compound  system  theory  remark  result
Ti(0001) with 5.1×10¹⁴ Cl/cm² on its terrace  etch step *TiCl3 + *Cl → TiCl4(g) (the Ti is an adatom, and takes Cl from the terrace), A = 1.19 nm² per surface cell  r²SCAN+rVV10  r2SCAN+rVV10's magnetism here may be an artefact  change in zero-point energy from initial state to transition state -0.02 eV; zero-point energy correction to the reaction energy, products separated -0.02 eV
hydroxylated MgO (111) surface carrying 13.1 bridging OH per square nanometre  reaction O-H* + SiMe3(NMe2) → O-SiMe3* + HNMe2 (first ligand exchange), lateral cell area of 0.91 nm²  r²SCAN+rVV10  other bonds change too; the saddle covers only part of the step  change in activation energy on including ZPE, with the adsorbed state as the initial state -0.02 eV; zero-point energy correction to the transition-state energy relative to the separated reactants -0.02 eV
strained Si(001)-2x1:H (+3.0% in-plane, negative for compression)  reaction Si2H6(g) + H* → SiH3* + SiH4(g) (exchange with a surface group; the molecule's Si atom gives one of its own H atoms to the leaving group, and takes the surface's) at a surface Si atom, lateral cell area of 2.51 nm²  r²SCAN+rVV10  -  change in activation energy on including ZPE, with the adsorbed state as the initial state -0.05 eV; zero-point energy correction to the transition-state energy relative to the separated reactants -0.01 eV; zero-point vibrational energy (ZPVE) correction to the adsorption energy of the reactant before it reacts 0.04 eV; zero-point vibrational contribution to the energy of reaction, from isolated reactants to isolated products -0.01 eV
pristine Pd(111) surface  etch step HF(g) → F (on 3 Pd) + H (on 3 Pd) (HF breaking its H-F bond), A = 1.05 nm² per surface cell  r²SCAN+rVV10  r2SCAN+rVV10's magnetism here may be an artefact  ZPE(TS) − ZPE(adsorbed state) -0.14 eV; zero-point energy correction to the transition-state energy, relative to the separated reactants -0.13 eV; ΔZPE_ads (before reaction) 0.01 eV; ΔE_ZPE for the reaction, from isolated reactants to product -0.05 eV